Computed values

1. CsGaSe$_2$ (C2/c), As-on-Se substitution, substituted fraction x = 1/16: sX-LDA calculated largest E$_g$ near the Fermi energy 1.379 eV, calculated E$_{LUMO}$ − E$_{HOMO}$ 1.250 eV, M$_{tot}$ per cell 1 μ_B, largest atomic spin magnetic moment 0.420 μ_B
2. Ba$_2$LaTaO$_6$ (R$\bar{3}$), Ce-on-Ba substitution, dopant: Ce, 25%: TASK calculated largest E$_g$ near the Fermi energy 4.220 eV, calculated E$_{LUMO}$ − E$_{HOMO}$ 0.408 eV
3. K$_3$Au$_3$As$_2$ (R$\bar{3}$m), neutral K monovacancy (18-fold site), 32 atoms/cell: DFT-r2SCAN calculated largest E$_g$ near the Fermi energy 1.363 eV, calculated E$_{LUMO}$ − E$_{HOMO}$ 0.000 eV
4. CoC$_6$N$_6$H$_8$O$_2$ (C2/m), neutral N monovacancy (next to 1 C), 46 atoms/cell: HSEsol calculated largest E$_g$ near the Fermi energy 3.497 eV, calculated E$_{LUMO}$ − E$_{HOMO}$ 3.497 eV, M$_{tot}$ per cell 5 μ_B, largest atomic spin magnetic moment 2.706 μ_B
5. CdZnSeTe (R3m): DFT-HSE06 calculated largest E$_g$ near the Fermi energy 0.801 eV, calculated E$_{LUMO}$ − E$_{HOMO}$ 0.801 eV
6. In5GaP5As (Pmm2): DD-RSH-CAM calculated largest E$_g$ near the Fermi energy 1.077 eV, calculated E$_{LUMO}$ − E$_{HOMO}$ 1.077 eV
7. MgBiO$_3$ (R3): DFT-HSE06 calculated largest E$_g$ near the Fermi energy 1.980 eV, calculated E$_{LUMO}$ − E$_{HOMO}$ 1.980 eV
8. TiSn$_3$S$_2$Se$_6$ (P3m1), neutral antisite Se on the S sublattice (site 2 of 2), 36 atoms/cell: HSE06+D3(BJ) calculated largest E$_g$ near the Fermi energy 0.740 eV, calculated E$_{LUMO}$ − E$_{HOMO}$ 0.740 eV
9. K$_2$NaNbO$_4$ (I$\bar{4}$), Sr-on-K substitution (site 2 of 2), substituted fraction x = 1/10: DFT-PBEsol calculated largest E$_g$ near the Fermi energy 3.654 eV, calculated E$_{LUMO}$ − E$_{HOMO}$ 0.000 eV
10. zinc orthotitanate (Zn$_2$TiO$_4$) (P4$_3$22), Pt-on-Zn substitution (6-fold site), substituted fraction x = 1/8: DFT-r2SCAN calculated largest E$_g$ near the Fermi energy 1.371 eV, calculated E$_{LUMO}$ − E$_{HOMO}$ 1.371 eV [observed: undoped Zn2TiO4 (cubic inverse spinel, Fd-3m): optical gap = 3.56 eV (direct Tauc plot, phase assigned within multiphase powder, diffuse reflectance Tauc plot)]
11. Ca$_6$ZrSe$_8$ (Fm$\bar{3}$m): DFT (LDA) calculated largest E$_g$ near the Fermi energy 1.529 eV, calculated E$_{LUMO}$ − E$_{HOMO}$ 1.529 eV
12. CdZn3Sn2O8 (R-3m), neutral Zn vacancy, 28-atom cell: DFT-HSE06 calculated largest E$_g$ near the Fermi energy 1.211 eV, calculated E$_{LUMO}$ − E$_{HOMO}$ 0.000 eV, M$_{tot}$ per cell 2 μ_B, largest atomic spin magnetic moment 0.377 μ_B